Simulation summary

a-In–Ga–Zn–O with cation ratio In:Ga:Zn = 1:3:6, O atom (of a hydroxyl; neighbours Ga at 1.99 Å (which has 4 O), Zn at 2.03 Å (4 O), Zn at 2.15 Å (4 O); H at 0.969 Å; 0.97 Å from the defect) at interstitial H (charge +1; as a hydroxyl; nearest metals Ga at 2.4 Å, Zn at 2.4 Å, Zn at 2.6 Å, Ga at 3.2 Å and Zn at 3.4 Å) / HSE06 ΔSCF on r2SCAN geometries (remark: a learned potential made the glass; without the cell's charged background, about 0.2 eV higher per unit of positive charge) / O 1s core-level binding energy shift relative to the O average in the defect-free film: 2.07 eV
gas-phase dissociation (CF3)2C=CH2⁻ → CF3C(CF2)CH2⁻ + F, parent molecule: hexafluoroisobutene / ωB97M-V//ωB97X-D3(BJ) (remark: not checked against measurements) / 0 K dissociation energy: 4.08 eV
aqueous cleavage of the Si-P bond of SiH2(OH)-PH2 (a cluster model of phosphorus-doped silicon) by water, 3 additional explicit water molecules, pure water, associative mechanism / ωB97M-V/C-PCM//B3LYP-D4 (remark: this method missed its lab check) / ΔGRC relative to isolated reactants (T = 25 °C): 17.5 kJ/mol / free energy of TS1 with respect to the isolated reactants at 25 °C (Si–O formation with 3 H transfers): 97.1 kJ/mol / Gibbs free energy of the intermediate (adduct) relative to the separated reactants at 25 °C: 77.3 kJ/mol / free energy of the second transition state (Si–P bond breaking and 3 hydrogen transfers) with respect to the isolated reactants at 25 °C: 107.5 kJ/mol / relative free energy of the product complex (PC) at 25 °C, with the sum of the isolated reactants set to zero: -64.2 kJ/mol
zinc-blende GaP in F-43m, Cl on P's site, in its lowest form at each charge / r2SCAN meta-GGA (remark: not checked against measurements) / lowest principal elastic dipole moment at charge 0 (positive sign: defect expands the lattice): -7.7 eV / intermediate eigenvalue of the elastic dipole tensor in charge state 0 (positive for lattice expansion): 5.5 eV / highest principal component of the elastic dipole tensor, P_max (charge state 0, positive for expansion of the host): 10.7 eV
[Hf(NH2O)(OH)(H2O)5]2+ in water, distorted dodecahedral, singlet, ligand bound by 1 O on N and 1 amine N; ligand, in any protonation state: hydroxylamine / ωB97M-V/SMD//B3LYP-D4 with no outer waters / Wiberg bond order from Hf to the ligand's O on N: 0.68 / Wiberg bond order between hafnium and the ligand's amine nitrogen: 0.43 / WBI of the Hf–O(hydroxide) bond: 0.84 / lowest Wiberg index between hafnium and an aqua ligand: 0.31 / largest Hf–water Wiberg bond order: 0.37
amorphous GaZnO_x (Ga/Zn = 2/1), O atom (bonded to 3 Ga at 1.84 to 1.87 Å), melt-quench model no. 1, without defects / r2SCAN with semicore states (remark: such values missed their lab check; a learned potential made the glass) / electric quadrupole coupling constant C_Q of the O-17 nucleus: 5.89 MHz
gas-phase dipolar dissociation e⁻ + InBr → In⁺ + Br⁻ + e⁻ / r2SCAN-D4//ωB97X-D3(BJ) (remark: not checked against measurements) / Eth (thermochemical, 0 K): 6.52 eV
second transition state in the aqueous cleavage of the Si-H bond of Si(SiH3)3-H (a cluster model of silicon) by water (helped by HF), 3 further explicit waters, etchant at 1 mol/L, associative path; at this point: Si-H breaks and H transfer / ωB97M-V/SMD//B3LYP-D4 / Wiberg bond order (WBO) of the silicon–hydrogen bond to the leaving group: 0.44 / q_IAO(central Si): 0.34 e / leaving-hydrogen IAO charge: -0.32 e
Si in Fd-3m, twin lamella three spacings thick on (111), both faces together, repeated every 57 Å / TASK on r2SCAN geometries (remark: not checked against measurements; a shift away from the gap comes only from the repetition) / calculated bandgap narrowing: 0.007 eV / valence-band offset relative to the perfect crystal (positive when the edge is higher): 0.043 eV / conduction band offset relative to the perfect crystal (positive upward): 0.036 eV
beta-Si3N4, interstitial Au diffusion, path: the lowest for long-range travel along one line, charge -1 / r2SCAN meta-GGA (remark: not checked against measurements) / migration energy Em at ΔV/V0 = -1.5% (hydrostatic): 0.212 eV / migration energy Em at ΔV/V0 = +1.5% (hydrostatic): 0.225 eV / Em at -2% biaxial (001) in-plane strain: 0.232 eV / Em at +2% biaxial (001) in-plane strain: 0.198 eV / activation energy for migration with uniaxial stress along [100] giving -1% strain: 0.227 eV / activation energy for migration with uniaxial stress along [100] giving +1% strain: 0.223 eV
monoclinic P21/c ZrO2 with 6.25% cation-site Sr doping and 3.12% of O sites vacant for charge compensation, stress-free, Zr30Sr2O62 SQS supercell, one configuration / HSE06 hybrid DFT (remark: not checked against measurements) / mean optical dielectric constant: 4.39
Pca2₁ Hf0.5Zr0.5O2 with 12.5% Fe on cation sites, compensated by vacancies on 3.12% of O sites, zero stress, single Hf14Zr14Fe4O62 SQS cell, homogeneous polarization switching with polar and spacer layers interchanged / r2SCAN+rVV10 (remark: an electronic state is unsure) / transition-state volume per cation: 33.25 Å3 / calculated band-gap energy (at the transition state): 2.0 eV
α-quartz SiO2 in P3_221, As–Mg complex (As_Si–Mg_Si), charge 0, spin 1/2, about C1 symmetry, nucleus: As with 4 O at 1.62 to 1.70 Å, part of the defect, 4.19 Å from the atom with the most spin / DD-PBE0 on HSE06 geometries (remark: HSE06, which gave the structure, may spread the hole too far) / quadrupole coupling constant e²qQ/h of ⁷⁵As: -99.1 MHz / Voronoi atomic spin population ρ: 0.000 electrons
Zr at the coincidence interface of Cu(111) with two sheets of graphene, substituting for Cu 0.7 Å from the interface plane, one solute atom per 0.66 nm², matched at 12:13 surface cells, rotated by 16.1°, graphene strained by -1.5% and -1.5% / r2SCAN+rVV10 (remark: not checked against measurements; an idealized interface, with no sites tried inside the graphene) / segregation energy ΔE_seg from a bulk Cu substitutional site (negative if bound): -1.14 eV
monoclinic HfO2 in P2_1/c, Ni-for-Hf substitution, charge -2, spin 1, about C1 symmetry, nucleus: O with 3 Hf at 2.08 to 2.20 Å and 1 Ni at 2.30 Å, 2.3 Å from the atom with the most spin / HSE06 hybrid DFT / principal component of A(¹⁷O) with the smallest absolute value: -6.94 MHz / ¹⁷O principal hyperfine coupling constant (middle by magnitude): -6.99 MHz / ¹⁷O principal hyperfine coupling constant (largest in magnitude): -15.4 MHz / core contribution to the ¹⁷O Fermi contact term: 1.62 MHz
gaseous In(NCO)3, name: tris(isocyanato)indium / ωB97X-D3(BJ) / ZPVE: 1.083 eV